Calculated properties

Al₂Ta₃C [P4₁32] by r2SCAN+rVV10 → DFT (r2SCAN+rVV10) work of adhesion to the aluminum (111) surface 3.10 J/m2, adhesion-to-cohesion ratio for contact with aluminum (111) at the r²SCAN-rVV10 level 1.416
NiY₄Ge₈ [Pmm2] by r2SCAN+rVV10 → DFT (r2SCAN+rVV10) work of adhesion to the aluminum (111) surface 1.75 J/m2, adhesion-to-cohesion ratio for contact with aluminum (111) at the r²SCAN-rVV10 level 0.798
ZrTl₂O₃ [P2₁/m] by r2SCAN+rVV10 → DFT (r2SCAN+rVV10) work of adhesion to the aluminum (111) surface 0.33 J/m2, interface energy with Al(111) (r2SCAN+rVV10) 0.94 J/m2, adhesion-to-cohesion ratio for contact with aluminum (111) at the r²SCAN-rVV10 level 0.15
Li2PtAl [F-43m] by r2SCAN+rVV10 → DFT (r2SCAN+rVV10) work of adhesion to the aluminum (111) surface 1.58 J/m2, adhesion-to-cohesion ratio for contact with aluminum (111) at the r²SCAN-rVV10 level 0.719
YLaO₃ [Ibca] by r2SCAN+rVV10 → DFT (r2SCAN+rVV10) work of adhesion to the aluminum (111) surface 1.20 J/m2